Calculated properties

DFT-r2SCAN gives a defect pair of S substituting for O and a F interstitial defect (S_O–F_i) in low quartz (SiO2) (in the q = +1 charge state) (remark: such values missed their lab check; the frozen core may make Si's shifts 10 to 20% too large) an initial-state Si 2p binding-energy shift from the perfect crystal (one atom 2.3 Å from the defect's centre) of 1.60 eV, an initial-state Si 2p binding-energy shift from the perfect crystal (one atom 2.4 Å from the defect's centre) of 1.51 eV, an initial-state Si 2p binding-energy shift from the perfect crystal (one atom 3.0 Å from the defect's centre, the lower in value of 2 sorts there) of 0.74 eV, an initial-state Si 2p binding-energy shift from the perfect crystal (one atom 3.0 Å from the defect's centre, the higher in value of 2 sorts there) of 1.03 eV and an initial-state Si 2p binding-energy shift from the perfect crystal (one atom 3.1 Å from the defect's centre) of 0.91 eV.
DFT-r2SCAN gives a Zn atom (bonded to 4 O; 3.51 Å from the defect) at an O vacancy (charge +2; the missing O was bonded to 1 In and 2 Ga; nearest metals Ga at 2.4 Å, Zn at 2.7 Å, Ga at 2.7 Å, In at 2.8 Å and Zn at 2.8 Å) in amorphous InGaZnO4 quenched at 3 K/ps (remark: not checked against measurements; a learned potential made the glass; without the cell's charged background, about 0.2 eV higher per unit of positive charge; with the core hole its sign may differ) an initial-state Zn 1s binding-energy shift (relative to its element's mean in the defect-free film) of 0.30 eV and an initial-state Zn 1s binding-energy shift (relative to the same atom without the defect) of 0.09 eV.